Ca3F7 (space group No. 12)
functional: r²SCAN+SOC
magnetocrystalline anisotropy coefficient: 0.022 MJ/m³
magnetic anisotropy energy (MAE): 0.018 meV per magnetic atom
net spin magnetization: 0.09 T

UAuKTe3 (space group No. 63)
functional: r²SCAN+rVV10
conduction-band effective mass: 2.30 m_e